DFT results

## NaBiSSe(11-20) surface in No. 160, thickness t = 8.2 Å
HSE06@PBE results
calculated band gap: 2.30 eV